{"formula": "Sn3SbAs2", "sg": "P-3m1", "xc": "r2SCAN+rVV10", "shear modulus [GPa]": 39, "Young's modulus [GPa]": 98}